Computed values

* HfMoGe (space group Pnma), uniaxial [010] strain of +1.5%, laterally clamped: SevenNet-l3i5 (machine-learned potential) (remark: without LO-TO splitting) highest zone-center phonon 264 cm-1
* Li3PTe4 (space group I-43m): SevenNet-l3i5 (machine-learned potential) (remark: without LO-TO splitting) highest zone-center phonon 303 cm-1
* CaCu2GaAl (space group I-4m2): GGA-PBEsol (remark: without LO-TO splitting) highest zone-center phonon 274 cm-1
* SrNa2SiS3Se (space group P1), using the SrAg2SiS3Se cell parameters: PET-MAD-S 1.6 (machine-learned potential) (remark: without LO-TO splitting) highest zone-center phonon 499 cm-1